Computed values

Compound; Space group; System; Theory; Remark; Result
α-Al2O3; #167; substitutional Zr impurity at the Al site; r2SCAN with HSE06 band edges; "less sure for a partly filled d or f shell; the host's gap may be too narrow; this method missed its lab check"; "charge-state transition level (+1/0) referenced to the VBM 6.26 eV; donor ionization energy (+1/0) 1.85 eV; acceptor ionization energy (0/−1) 7.45 eV; charge-state transition level (0/−1) under the CBM 0.66 eV"
wurtzite InN; #186; substitutional F impurity at the N site; r2SCAN with HSE06 band edges + a hydrogenic model with r2SCAN's band mass; "an unsure finite-size correction; this method missed its lab check"; "charge-state transition level (+2/+1) referenced to the VBM 0.66 eV; charge-state transition level (+2/+1) under the CBM 0.02 eV; charge-state transition level (+1/0) referenced to the VBM 0.67 eV; donor ionization energy (+1/0) 0.01 eV"